DFT results

Within vdW-DF3-opt2, RuCa4 (Pm-3m, #221) is found to have a ν_H of 0.277, a v_L (polycrystal) of 4.308 km s⁻¹, a transverse sound velocity v_t of the polycrystalline aggregate of 2.392 km s⁻¹ and a Debye temperature from elastic wave velocities of 246.5 K.